DFT results

an isolated B adatom on Al(111) was studied in r2SCAN+rVV10, where its ΔE_hcp-fcc equals -0.335 eV.